CBr₄ phase II
functional: r²SCAN+D3(BJ)
remark: without LO-TO splitting
highest phonon wavenumber at q = 0 (without LO–TO splitting): 651 cm-1

YAgMo₂O₈ (P-3m1, no. 164)
functional: PET-MAD-S 1.6+D3(BJ) (machine-learned potential)
remark: without LO-TO splitting
highest phonon wavenumber at q = 0 (without LO–TO splitting): 953 cm-1

LaMn₃O₄ (Pm-3n, no. 223)
functional: GGA-PBEsol
remark: without LO-TO splitting
highest phonon wavenumber at q = 0 (without LO–TO splitting): 513 cm-1

Ba₂HgAs₂ (Cmc2₁, no. 36)
functional: PET-OMat-S (machine-learned potential)
remark: without LO-TO splitting
highest phonon wavenumber at q = 0 (without LO–TO splitting): 145 cm-1